compound; symmetry; method; result
Ni10CoMn; C2/m, monoclinic; HSE06; "density of states within about 0.4 eV of the Fermi level 0.334 states/eV per atom; spin polarisation near the Fermi level -38.81 %; largest spin moment on one atom 3.962 μB; energy of mixing from MnNi5 and CoNi5 in the Cmmm structure 22.13 meV/atom"
InAgNiAu; F222, orthorhombic; vdW-DF-cx; "density of states within about 0.4 eV of the Fermi level 0.555 states/eV per atom; energy of mixing from AuAg2In and AuNi2In in the I-4m2 structure 77.68 meV/atom"
ZrSnSe4; P-1; revTPSS; density of states within about 0.4 eV of the Fermi level 0.274 states/eV per atom
CoFeTe2; P-3m1, trigonal; LDA; "density of states within about 0.4 eV of the Fermi level 1.077 states/eV per atom; highest zone-centre vibration of the computed cell 236.5 cm⁻¹"
WIrRh2; Cmcm; PBEsol; "density of states within about 0.4 eV of the Fermi level 0.669 states/eV per atom; shear modulus (Hill average) 176.7 GPa; Young's modulus (Hill average) 452.5 GPa; highest zone-centre vibration of the computed cell 243.2 cm⁻¹; energy of mixing from WIr3 and WRh3 in the P63/mmc structure -6.568 meV/atom; Poisson's ratio (Hill average) 0.280"
ordered PtSi0.5Ge1.5; Pm, monoclinic; vdW-DF3-opt2; "density of states within about 0.4 eV of the Fermi level 0.376 states/eV per atom; energy of mixing from PtGe2 and PtSi2 in the Pnnm structure 0.565 meV/atom"
Rh3V; R-3m, rhombohedral; optPBE-vdW; density of states within about 0.4 eV of the Fermi level 0.837 states/eV per atom
Cd2AgAu5; I4/mmm; HSE06; "density of states within about 0.4 eV of the Fermi level 0.242 states/eV per atom; highest zone-centre vibration of the computed cell 148.9 cm⁻¹"